Formula	Case	Theory	Remark	Result
the gas-phase reaction Al(dmap)Cl2 → Al(CH3N(CH2)CH3)Cl2 + CH3CHO	dmap: 1-dimethylamino-2-propoxide	PBE0-D3(BJ)	-	transition-state imaginary frequency, given as a positive number 160 1/cm; r‡(C–C), breaking bond 2.563 angstrom; length of the breaking Al-O bond in the transition state 1.96 angstrom; Al-C bond length in the transition state (forming bond) 2.024 angstrom
MoSi2	(4 3 -1) surface, C11b structure, unreconstructed, vicinal to (110), second lowest-energy edge termination in PBEsol at midway chemical potentials, whose least coordinated atom is Si with 5 neighbours, with 1 more Si atom per period than the crystal and its terraces would have	LDA on rescaled PBEsol geometries	not checked against measurements	WF 4.74 eV